According to r2SCAN, CaAgAuIn (F-43m) has an unscreened plasma energy of the conduction electrons of 6.50 eV, a lowest volume plasmon energy Ep of 3.78 eV, a width Δ(ħω) of the transparency band above the plasmon of 0.00 eV, a Q_LSP (−ε′/ε″) at 633 nm of 2.3, a solar-weighted absorptance of an optically thick sample of 21 % and a visible transmittance T_vis at a film thickness of 10 nm of 39 %.
At the r2SCAN level, La3Co2Cu (P21/c) shows a nearest-neighbour La–Co distance of 2.36 angstrom and a nearest-neighbour Co–Cu distance of 2.41 angstrom.